Q: What does B3LYP-D4/C-PCM with 12 explicit outer waters give for the [Cu(C₆H₁₈N₄)]⁺ cation in water (roughly tetrahedral, singlet, ligand bound by 4 amine N; ligand, in any protonation state: triethylenetetramine)?
A: The mean Cu–N_amine distance is 2.151 Å, the no. of H-bonds donated to outer H₂O is 1 and the number of hydrogen bonds donated to the solute by outer-shell water molecules is 0.00.